{"formula": "alpha-quartz SiO2", "sg": "P3221", "case": "interstitial C, charge 0", "xc": "r²SCAN", "QTAIM charge of a single O atom 0.6 Å away from the defect centre [e]": -1.09, "mean QTAIM charge q(Si) of 2 atoms 2.2 Å from the centre of the defect [e]": 3.11, "mean QTAIM charge q(O) of 2 atoms 2.8 Å from the centre of the defect [e]": -1.62, "QTAIM charge of a single O atom 2.9 Å away from the defect centre [e]": -1.61, "QTAIM charge of a single O atom 3.0 Å away from the defect centre [e]": -1.61, "mean QTAIM charge q(O) of 2 atoms 3.1 Å from the centre of the defect [e]": -1.61}